Calculated properties

- rhombohedral ordered Cd0.2Zn0.8Se (space group R3m), (0001)-plane biaxial strain: -1.5%, cell clamped out of plane: WC hole conductivity effective mass (directional harmonic mean) 0.332 mₑ